Simulation summary

formula & case & theory & remark & result \\
\hline
OH-covered amorphous HfO$_2$ (6.7 nm⁻²) whose OH was then replaced by Cl at 6.7 nm⁻² & recoil ejection of HfCl4 from the surface, kick along the outward normal to the group HfCl4 as a whole with ligands that it shared with its neighbours, which has 2 Hf-O and 4 Cl-Hf bonds to the surface and whose Hf lies 2.37 Å below the highest atom, 1.19 nm² cell at 0 K, one trajectory after a recoil of 11.8 eV & r2SCAN molecular dynamics & a learned potential made the glass & largest displacement in the slab (as the HfCl4 comes clear) 1.82 Å \\
restructured form of amorphous Al$_2$O$_3$ with OH, subsequently with OH swapped for Cl at 5.4/nm² & recoil ejection of AlCl from the surface, kick along the outward normal to the group fragment of 1 Al and 1 Cl as a whole with ligands that it shared with its neighbours, which has 3 Al-O and 1 Cl-Al bonds to the surface and whose Al lies 3.80 Å below the highest atom, 1.11 nm² cell at 0 K, one trajectory after a recoil of 28.84 eV & r2SCAN molecular dynamics & a learned potential made the glass & largest displacement in the slab (as the fragment of 1 Al and 1 Cl comes clear) 3.87 Å \\
F-modified TiN(100) (2.8 F nm⁻² added to the bare surface) & recoil ejection of TiF from the surface, kick along the outward normal to the group TiF as a whole, which has 5 Ti-N bonds to the surface and whose Ti lies 1.82 Å below the highest atom, 0.71 nm² cell at 0 K, one trajectory after a recoil of 8.526 eV & r2SCAN molecular dynamics & - & largest displacement in the slab (as the TiF comes clear) 0.38 Å \\
H-terminated Si$_{0.5}$Ge$_{0.5}$(100)-(2×1), one H per dimer atom, with added O at 19.6 nm⁻² & recoil ejection of OH from the surface, kick along the outward normal to the group OH as a whole, which has 1 O-Si bond to the surface and whose O lies 1.43 Å below the highest atom, 1.22 nm² cell at 0 K, one trajectory after a recoil of 7.25 eV & r2SCAN molecular dynamics & - & largest displacement in the slab (as the OH comes clear) 0.79 Å \\